## compound YAu (B$_2$) with gold richness equal to 1
VASP (PBEsol) results
percentage of {100} facets: 4.69 %
work-function variation: 247 meV
mean value of the surface stress: 1.73 N/m